Computed values

We ran r2SCAN+SOC on ScFeCoB2 (space group I-4m2) and found that its Fe orbital magnetic moment (spin quantization axis along c) is 0.037 μB.
When MnCuGaAl (space group Pmmm) is calculated with r2SCAN+SOC, the Mn orbital magnetic moment (spin quantization axis along c) is 0.015 μB, the Ga orbital magnetic moment (spin quantization axis along c) is -0.003 μB, the Al orbital magnetic moment (spin quantization axis along c) is -0.001 μB, the orbital magnetic moment of manganese with spins along the b axis is 0.015 μB, the orbital magnetic moment of gallium with spins along the b axis is -0.001 μB and the orbital magnetic moment of aluminum with spins along the b axis is -0.002 μB.
When AgMnTe2 (space group P2_1/m) is calculated with r2SCAN+SOC, the m_L(Ag) with the spin axis along [1 0 0.71] is 0.001 μB, the m_L(Mn) with the spin axis along [1 0 0.71] is 0.048 μB, the m_L(Ag) with the spin axis along [−0.62 0 1] is -0.003 μB and the m_L(Mn) with the spin axis along [−0.62 0 1] is 0.036 μB.
We ran r2SCAN+SOC on CrMnGaC (space group P-3m1) and found that its m_L(Cr) with the spin axis along [0.50 1 −0.33] is -0.009 μB, its m_L(Mn) with the spin axis along [0.50 1 −0.33] is 0.008 μB, its m_L(Cr) with the spin axis along [0.50 1 0.12] is 0.004 μB and its m_L(Mn) with the spin axis along [0.50 1 0.12] is 0.008 μB.
When TiMnAu4 (space group P4/mmm) is calculated with r2SCAN+SOC, the Ti orbital magnetic moment (spin quantization axis along c) is 0.084 μB, the Mn orbital magnetic moment (spin quantization axis along c) is 0.007 μB and the orbital magnetic moment of manganese with spins along the a axis is 0.011 μB.
When MoNi12Sb3 (space group P4/mmm) is calculated with r2SCAN+SOC, the Mo orbital magnetic moment (spin quantization axis along c) is -0.011 μB.
We ran r2SCAN+SOC on MnFeAs (space group P-62m) and found that its Mn orbital magnetic moment (spin quantization axis along c) is 0.020 μB, its Fe orbital magnetic moment (spin quantization axis along c) is 0.063 μB, its orbital magnetic moment of manganese with spins along the a axis is 0.021 μB and its orbital magnetic moment of iron with spins along the a axis is 0.068 μB.
We ran r2SCAN+SOC on MoFeCoNi (space group I-4m2) and found that its Mo orbital magnetic moment (spin quantization axis along c) is 0.019 μB, its orbital magnetic moment of molybdenum with spins along the a axis is 0.007 μB and its orbital magnetic moment of iron with spins along the a axis is 0.044 μB.
We ran r2SCAN+SOC on LiCrP2Se6 (space group C2) and found that its m_L(Cr) with the spin axis along [0.30 0 1] is -0.008 μB and its orbital magnetic moment of chromium with spins along the b axis is 0.007 μB.
We ran r2SCAN+SOC on MnCrTe3 (space group R-3) and found that its Mn orbital magnetic moment (spin quantization axis along c) is 0.041 μB, its Cr orbital magnetic moment (spin quantization axis along c) is 0.015 μB, its Te orbital magnetic moment (spin quantization axis along c) is 0.038 μB, its orbital magnetic moment of manganese with spins along the a axis is 0.045 μB, its orbital magnetic moment of chromium with spins along the a axis is 0.016 μB and its orbital magnetic moment of tellurium with spins along the a axis is 0.035 μB.
We ran r2SCAN+SOC on Zr12Co5Bi (space group Immm) and found that its Bi orbital magnetic moment (spin quantization axis along c) is 0.002 μB and its orbital magnetic moment of bismuth with spins along the b axis is 0.003 μB.
We ran r2SCAN+SOC on V2CrMn (space group P4/mmm) and found that its Cr orbital magnetic moment (spin quantization axis along c) is -0.006 μB, its Mn orbital magnetic moment (spin quantization axis along c) is 0.012 μB, its orbital magnetic moment of chromium with spins along the a axis is -0.006 μB and its orbital magnetic moment of manganese with spins along the a axis is 0.011 μB.
When Mn2Pd7Au2 (space group Imm2) is calculated with r2SCAN+SOC, the orbital magnetic moment of manganese with spins along the b axis is 0.020 μB and the orbital magnetic moment of manganese with spins along the a axis is 0.017 μB.
We ran r2SCAN+SOC on trigonal iron(III) phosphate and found that its Fe orbital magnetic moment (spin quantization axis along c) is 0.014 μB and its orbital magnetic moment of iron with spins along the a axis is 0.014 μB.
We ran r2SCAN+SOC on Zn3MnSe4 (space group I-42m) and found that its orbital magnetic moment of manganese with spins along the a axis is 0.011 μB and its m_L(Mn) with the spin axis along [0 1 0.90] is 0.011 μB.
When Zr2FeIr9 (space group P4/mmm) is calculated with r2SCAN+SOC, the Zr orbital magnetic moment (spin quantization axis along c) is 0.006 μB, the Fe orbital magnetic moment (spin quantization axis along c) is 0.081 μB, the Zr orbital moment for magnetization along [110] is 0.003 μB and the Fe orbital moment for magnetization along [110] is 0.074 μB.